First-principles data

## Nb7Ni6 (R-3m), +2% uniaxial strain along [1-100]
r²SCAN results
mean atomic volume: 14 Å³/atom